Formula	Space group	Theory	Workfunction [eV]
NiUAs2(103)	P4/nmm, tetragonal	DFT-r2SCAN	4.03